First-principles data

| Compound | Functional | Result |
|---|---|---|
| Σ17(410) grain boundary in Mo with O at interstitial site 1 and S at the tight substitutional site | LDA (CP2K, on a learned potential's structure, f shell: True) | specific resistance 0.99 fΩ m² |
| Si hop via Si0–Si2+–O at the (001) Si/SiO2 interface (model B, strain ε = +1.4%, entry 46, d_Si–Si = 2.34 Å, θ_Si–O–Si = 150°) | r²SCAN (VASP, relaxed, arrangements: 6, force limit: 0.015, mesh: 4) | formation energy relative to the atom in crystalline Si 4.43 eV |
| O–Si⁴⁺–O hop of Na in a-SiO2 (model D, site 18, θ(Si–O–Si) = 116°, 148°) | r²SCAN (CP2K, relaxed) | formation energy relative to the atom in crystalline Si -2.26 eV |
| Σ9(221) GB in Mo | r²SCAN | boundary energy 2.273 J/m²; excess volume 0.272 Å |
| Bi atom diffusing along Si(0)–Si(II)–O at the model B (001) Si–SiO2 interface (entry 60, 2.37 Å Si–Si bond, 158° Si–O–Si angle) | HSE06 (CP2K, on relaxed structures) | formation energy relative to the atom in crystalline Si 0.96 eV |
| As for Si in the film (site 1, with 1 Ti and 3 Si as neighbours) at a contact of amorphous Ti0.50Si0.50 on Si, sample 10 | HSE06 + spin-orbit coupling | segregation energy from the bulk -0.97 eV; shift of the electron barrier -0.08 eV |
| In for Si in plane 2 (site 4, with 1 Ti and 4 Si as neighbours) at a contact of amorphous Ti0.50Si0.50 on Si, sample 15 | r²SCAN (our DFT code, on VASP's structure, spin orbit: False) | segregation energy from the bulk -1.11 eV; shift of the electron barrier 0.122 eV |
| CO2-loss channel of F2(HO)Si–OCOF | MP2 (PySCF, basis: jun-cc-pV(Q+d)Z) | reaction energy -1.194 eV |
| a Σ5(210) grain boundary in Cu with F in hole 2 | r²SCAN | segregation energy per defect -1.05 eV; boundary energy -0.16 J/m²; excess volume 1.15 Å; specific resistance 1.479 fΩ m² |
| Cu Σ9(221) GB + O_i (site 1) + S_Cu (tight site) | r²SCAN | segregation energy per defect -0.79 eV; boundary energy -0.45 J/m²; excess volume 1.22 Å; specific resistance 1.165 fΩ m² |
| chemisorbed O on 1 ML of Ir on Ru-covered Os(0001) | RPA (VASP) | O adsorption energy from 1/2 to 1 ML -0.04 eV |
| a Σ5(310) grain boundary in Mo with C in hole 1 and O in hole 2 and C for its tight atom | r²SCAN (our DFT code, on a learned potential's structure, coarse mesh) | segregation energy per defect -1.87 eV |